Simulation summary

At the r²SCAN level, Y6GaAl2 (Immm) shows an interband ε2 (3 eV) of 9.2 and an interband ε2 (5 eV) of 5.3. According to r²SCAN+rVV10, C19H24Cl2N2O9 (P1, #1) has a formation energy of -0.14 eV per atom.